RPBE ΔSCF on r2SCAN+rVV10 geometries predicts that a C atom (bonded to 3 H and Si; one of 2 alike) of intact adsorbed SiMe2(NMe2)2 on bare Co(0001) (coverage 1.19 per nm²) (remark: its lab check passed, but had no case like this; the hole is probably overscreened in this small cell) has a core-level C 1s binding energy (from the Fermi level, calibrated to one measured line) of 284.67 eV.